Computed values

Na2CdSiSeS3 (Cmc21) was studied in PBEsol, where its mean electron effective mass equals 0.26 electron masses.